DFT results

We ran HISS on C on Si's site near the interface of nitrided SiO2 on the polar faces of 4H-SiC (0.7 Å into the 4H-SiC from interface 1, the Si face, (0001), of 4H-SiC against nitrided SiO2, at a site bonded to 3 C + 1 N) (remark: one site in one model; the same calculation in HSE06 missed its lab check) and found that its Fermi level above the 4H-SiC VBM at which charge states +1 and 0 have equal formation energy is 0.80 eV and its Fermi level above the 4H-SiC VBM at which charge states 0 and -2 have equal formation energy is 3.57 eV.